Calculated properties

formula & space group & functional & harmonic average of the effective mass of holes over crystal directions [m₀] & ω$_{max}$(Γ) of the simulation cell [cm⁻¹] & E$_{mix}$ (ref. Hg$_{3}$Zn$_{4}$Se$_{7}$ and Hg$_{3}$Mg$_{4}$Se$_{7}$, both R3) [meV/atom] \\
\hline
Hg$_{3}$MgZn$_{3}$Se$_{7}$ & P1, no. 1 & r2SCAN meta-GGA & 0.206 & 287.5 & 2.003 \\